First-principles data

crystal & case & method & remark & result \\
\hline
low-density non-crystalline InGaZnO$_4$ (mass density 5.24 g/cm³) & Ga atom (bonded to 4 O; 3.26 Å from the defect) at an O vacancy holding one H (charge +1; as H on metal; the missing O was bonded to 2 In and 1 Ga; nearest metals Ga at 1.8 Å, In at 2.3 Å, In at 2.4 Å, Ga at 3.3 Å and In at 3.4 Å) & DFT-r2SCAN & such values missed their lab check; a learned potential made the glass & quadrupole coupling C_Q of ⁷¹Ga -20.4 MHz; field-gradient asymmetry η 0.72 \\
amorphous oxide with a metal composition of In:Ga:Zn = 1:3:2 & Ga atom (bonded to 4 O at 1.82 to 1.89 Å) (the lower in coupling of 2 such), undefected host, quenched structure no. 2 & DFT-r2SCAN & such values missed their lab check; a learned potential made the glass; the sign means little, as η is near 1 & quadrupole coupling C_Q of ⁷¹Ga 9.8 MHz; field-gradient asymmetry η 0.91 \\
Ga$_2$O$_3$ in the amorphous phase & Ga atom (bonded to 5 O at 1.84 to 2.28 Å), undefected host, quenched structure no. 1 & HSE06 on r2SCAN geometries & such values missed their lab check; a learned potential made the glass; the sign means little, as η is near 1 & quadrupole coupling C_Q of ⁷¹Ga -22.4 MHz \\
amorphous oxide with a metal composition of In:Ga:Zn = 2:2:1 & Ga atom (bonded to 4 O; 2.97 Å from the defect) at interstitial H (charge +1; as a hydroxyl; nearest metals Zn at 2.4 Å, Zn at 2.6 Å, In at 2.7 Å, In at 2.7 Å and In at 2.8 Å) & DFT-r2SCAN & such values missed their lab check; a learned potential made the glass & quadrupole coupling C_Q of ⁷¹Ga 13.7 MHz; field-gradient asymmetry η 0.14 \\
amorphous In-Ga-O with In:Ga = 1:1 & Ga atom (bonded to 4 O; 3.54 Å from the defect) at interstitial H (charge +1; as a hydroxyl; nearest metals Ga at 2.4 Å, In at 2.6 Å, Ga at 2.9 Å, In at 3.0 Å and In at 3.2 Å) & LAK on r2SCAN geometries & such values missed their lab check; a learned potential made the glass & quadrupole coupling C_Q of ⁷¹Ga -11.7 MHz \\
amorphous oxide with a metal composition of In:Ga:Zn = 2:1:1 & Ga atom (bonded to 4 O; 2.90 Å from the defect) at interstitial H (charge -1; as a hydroxyl; nearest metals Zn at 2.4 Å, Ga at 2.9 Å, In at 2.9 Å, In at 2.9 Å and In at 3.0 Å) & HSE06 on r2SCAN geometries & such values missed their lab check; a learned potential made the glass; it may ionize in a larger cell; metals trap two of the electrons, and in HSE06 such forms are almost never as stable as charge +1 & quadrupole coupling C_Q of ⁷¹Ga -17.4 MHz \\
amorphous oxide with a metal composition of In:Ga:Zn = 3:1:1 & Ga atom (bonded to 5 O; 2.38 Å from the defect) at an O vacancy (charge +2; the missing O was bonded to 4 In; nearest metals In at 2.4 Å, Ga at 2.4 Å, In at 2.6 Å, In at 2.7 Å and In at 2.7 Å) & DFT-r2SCAN & such values missed their lab check; a learned potential made the glass; the structure isn't a minimum in HSE06 & quadrupole coupling C_Q of ⁷¹Ga 10.4 MHz; field-gradient asymmetry η 0.70 \\